Simulation summary

vapor-phase addition of CH₃OH to the tungsten complex W((CH₃)₃CN)2(N(CH₃)₂)2 to form W((CH₃)₃CNH)((CH₃)₃CN)(N(CH₃)₂)2(CH₃O); ωB97M-V//ωB97X-D3(BJ) (remark: not checked against measurements); reaction enthalpy at 298 K: -60.1 kJ/mol; Gibbs energy of reaction at 100 °C and 1 bar: 17.2 kJ/mol; Gibbs energy of reaction at 200 °C and 1 bar: 36.7 kJ/mol; Gibbs energy of reaction at 300 °C and 1 bar: 55.7 kJ/mol; Gibbs energy of reaction at 400 °C and 1 bar: 74.4 kJ/mol
Al7 B1 N8 in Cm, Ir at the B position (Ir_B), alloy with ordered site occupancies; r2SCAN meta-GGA (remark: the spin is unsure); unpaired electrons (charge +2): 0.0; unpaired electrons (charge +1): 1; unpaired electrons (charge 0): 2; unpaired electrons (charge -3): 1; unpaired electrons (charge -4): 0.0; local moment on the Ir atom (charge +1, in its PAW sphere): 0.56 μB
reaction Ti(N(CH3)2)2Cl2* → Ti(CH3NCH2)(N(CH3)2)Cl2* + H* on Al-terminated γ-TiAl(110) precovered with 17.5 Al per nm², in-plane cell area 1.37 nm²; harmonic transition-state theory on r2SCAN+rVV10//rev-vdW-DF2 (remark: the same calculation in rev-vdW-DF2 missed its lab check on clean surfaces' barriers; the barrier may be too high, as the path starts above the reactants' lowest state; the barrier may be too low, as DFT didn't follow the whole path; the slab's lower magnetic state isn't used; may be too fast, as any rise to the separated fragments isn't counted); log10 of the reaction probability per collision from the gas (300 °C): 0.0
O2 Ti1 in P4₂/mnm, rutile type, shear system (110)[001], other stress components held at zero; r2SCAN meta-GGA (remark: past the first instability in r2SCAN); volume change (at 24.5% shear strain): 1.7 %; volume change (at 26.2% shear strain): 1.9 %; volume change (at 28% shear strain): 2.3 %
amorphous In-Ga-Zn oxide (In:Ga:Zn = 1:4:1), O atom (bonded to 3 Ga; 2.91 Å from the defect) at an O vacancy with one H 2.5 Å away (charge +1; as H on metal; the missing O was bonded to 3 Ga; the metals nearest to the vacant site are Ga at 1.8 Å, Ga at 2.2 Å, Ga at 2.3 Å, Zn at 2.8 Å and Ga at 3.1 Å); HSE06 on r2SCAN geometries (remark: such values missed their lab check; a learned potential made the glass); quadrupole coupling C_Q of ¹⁷O: 5.59 MHz
amorphous In-Zn oxide (In:Zn = 1:2), O atom (bonded to 2 In and 2 Zn; 2.96 Å from the defect) at an O vacancy holding one H (charge -1; as H on metal; the missing O was bonded to 2 In and 2 Zn; nearest metals Zn at 1.9 Å, In at 2.1 Å, In at 2.3 Å, Zn at 2.7 Å and Zn at 3.2 Å); HSE06 on r2SCAN geometries (remark: such values missed their lab check; a learned potential made the glass; it may ionize in a larger cell; metals trap two of the electrons, and in HSE06 such forms are almost never as stable as charge +1); quadrupole coupling C_Q of ¹⁷O: 1.72 MHz
Sc at the Σ5 (001) twist grain boundary in bcc Mo, one solute atom per 0.99 nm²; RPBE (remark: only its sign in r2SCAN was checked against measurements); Rice-Wang change in the work of separation per solute atom (negative if embrittling) (solute left where the cleavage finds it): -0.95 eV
AlSb (F-43m) with Si on 1.56% of the Sb sites (2.7×10²⁰ cm⁻³), periodic array of neutral dopants, at the undoped r2SCAN+rVV10 lattice, no spin-orbit coupling; r2SCAN meta-GGA (remark: not checked against measurements); Fermi level below the valence band edge (undoped host with as many holes in jellium): 0.110 eV
NbCl₅(ads) on TiN(111) with NH termination, one NH on every next nitrogen lattice site, not dissociated, surface concentration 1.08E14 cm-2; vdW-DF2 (remark: not checked against measurements; an idealized termination); adsorption energy (negative if bound): -1.46 eV
interstitial H in amorphous In-Ga-Sn-Zn oxide (In:Ga:Sn:Zn = 2:1:1:2); r2SCAN meta-GGA (remark: a learned potential made the glass; not checked against measurements; the RPA puts such levels lower in energy; some of its traps are shallow in r2SCAN, and may ionise in a larger cell); standard deviation over samples of the transition level (+1/-1, between each charge's most stable site): 0.22 eV
hydroxylated α-cristobalite SiO₂(101) (single silanols, 4.9 OH/nm²), reaction Y-O-H* + AlMe3 → Y-O-AlMe2* + CH4 (next cycle's ligand exchange; following O-H* + YCp3 → O-Y(C5H5)2* + CpH and then O-Y(C5H5)2* + H2O → O-Y(C5H5)(OH)* + CpH and then O-Y(C5H5)(OH)* + H2O → O-Y(OH)2* + CpH; the grafted Y is bonded to three O and one OH of the surface), in-plane supercell area of 1.63 nm²; transition-state theory on rev-vdW-DF2//r2SCAN+rVV10 (remark: r2SCAN+rVV10 missed its lab check on barriers; a surface group had already gained or lost an atom, unlike in the equation; the starting fragment isn't quite the equation's); log10 of the rate constant of crossing the barrier in s⁻¹ (from the adsorbed state, 100 °C): -0.5; log10 of the rate constant of crossing the barrier in s⁻¹ (from the adsorbed state, 200 °C): 2.4; log10 of the rate constant of crossing the barrier in s⁻¹ (from the adsorbed state, 300 °C): 4.2; log10 of the rate constant of crossing the barrier in s⁻¹ (from the adsorbed state, 400 °C): 5.5
an extra Zr atom in amorphous Ta4N, relaxed from the largest voids, mean over sites; RPBE on r2SCAN geometries (remark: the same calculation in r2SCAN missed its lab check; a learned potential made the glass; single hops understate the barrier to diffusion); barrier of the easiest single hop: 2.23 eV; solution energy at the easiest hop's saddle (against bulk Zr): 2.59 eV
the product complex of the gas-phase protolysis ReF6 + CH3CH(CH3)OH → Re(CH3CH(CH3)O)F5 + HF, doublet; ωB97M-V//ωB97X-D3(BJ) (remark: not checked against measurements; strong spin-orbit coupling is left out); enthalpy at 298 K relative to the separated reactants: -83.8 kJ/mol
Ga-doped InSb (F-43m, 4.5×10²⁰ cm⁻³, 3.12% of In sites substituted), neutral dopant repeated periodically, cell clamped at the dopant-free r2SCAN+rVV10 lattice, SO coupling ignored; HSE06 on r2SCAN geometries (remark: not checked against measurements); number of free carriers per dopant in the host's bands: 0.00; calculated band gap of the undoped host: 0.323 eV; calculated gap between the doped cell's filled and empty bands (at the sampled k-points): 0.282 eV
a proton bound to O at the head-to-tail 90° domain wall on (101) in tetragonal PbTiO3, charge +1, defect at (0, 0.5, 0.5) of the non-polar parent's cell, one defect per 89 Å² of wall; PBEsol on r2SCAN+rVV10 geometries (remark: not checked against measurements; the periodic cell distorts the wall's potential step; uncorrected for its images' field, which can attract the wall; a lower bound); highest overall climb for the wall to pass the defect (easier direction): 0.123 eV; highest overall climb for the wall to pass the defect (harder direction): 0.138 eV
WC in P-6m2, WC-type structure, in shear on (11-22) along [11-2-3], other stresses relaxed; DFT (PBEsol) (remark: not checked against measurements); engineering shear strain at the peak stress: 28 %
amorphous oxide of In and Ga in the atomic ratio 1:2, O vacancy (charge +1; the missing O was bonded to 3 Ga; nearest metals Ga at 1.6 Å, Ga at 1.8 Å, Ga at 2.1 Å, In at 3.1 Å and Ga at 3.6 Å); HSE06 on r2SCAN geometries (remark: not checked against measurements; a learned potential made the glass; it may ionize in a larger cell; this form is never the stable one in HSE06); standard deviation of the whole ESR pattern from In, Ga and H hyperfine splittings: 50.1 mT; standard deviation of the whole ESR pattern from In, Ga and H hyperfine splittings (without the nucleus that adds most): 38.0 mT; participation ratio of the spin (as a share of a cell of about 180 atoms): 0.054
(0001) surface of β-Si₃N₄ with NH₂ and NH coverages of 6.0 and 6.0 nm⁻², Zr atom (in a molecule with no bond to the surface; bonded to 3 N and 5 C) of intact adsorbed ZrCp(NMe2)3, surface concentration Γ = 0.67 nm⁻²; HSE06 ΔSCF on r2SCAN+rVV10 geometries (remark: not checked against measurements; less sure for a transition metal in a compound); core-level Zr 3d5/2 binding-energy shift (relative to Zr bonded to 3 N and 5 C in gaseous ZrCp(NMe2)3): -0.53 eV
the reaction CH3CH2OH* → CH2CH2OH* + H* on Ru(0001) precovered with 2.9 PF3 per nm², 1.02 nm² cell; rev-vdW-DF2 (remark: this method missed its lab check on clean surfaces' barriers; any barrier to entering the layer is left out); energy of the transition state relative to the gas-phase reactant: -0.40 eV
Zr(C₂H₅)F₃* → Zr(C₂H₄)F₃* + H* over the clean Al-terminated D023-ZrAl₃(110) surface; rev-vdW-DF2 (remark: this method puts whole depositions too far uphill); reaction energy (each species adsorbed separately): 0.05 eV
Mo at the coherent Σ3 (112)[1-10] twin STGB of W (bcc), substitutional at W site, 2.71 solute atoms/nm²; PBEsol with spin–orbit coupling + Landauer transport (remark: the same calculation in r2SCAN missed its lab check on pure metals' clean boundaries; may not be converged); specific resistance added to the clean boundary's: -0.020 fΩ m²; specific resistance: 1.17 fΩ m²; mean electron reflection probability: 47.8 %; Landauer conductance per area: 0.4080 ×10¹⁵ S/m²
alpha-Al₂O₃ in R-3c, Zn–Cu defect pair (Zn_Al–Cuᵢ), charge 0, atom: Zn with 6 O at 1.89 to 2.33 Å, part of the defect; HSE06 ΔSCF on r2SCAN geometries (remark: such values missed their lab check, which had only other elements); core-level Zn 2p binding-energy shift (relative to Zn on Al's site at charge -1): 0.82 eV
polar orthorhombic (Pca21) HfO₂ with Be on 3.12% of the cation sites and compensating vacancies on 1.56% of the O sites, (111) film, +2% biaxial strain, one Hf₃₁BeO₆₃ SQS, lowest-barrier unconstrained switching path found, 32 f.u.; r2SCAN+rVV10 (remark: not checked against measurements); switching barrier: 37.9 meV per formula unit
first-order saddle point on the gas-phase addition pathway from WOCl₄ + HCOOH to W(HCOO)(OH)Cl₄, singlet reaction channel; ωB97X-D3(BJ); magnitude of the imaginary frequency: 111 cm-1; total Hirshfeld charge on the first reactant's atoms: -0.09 e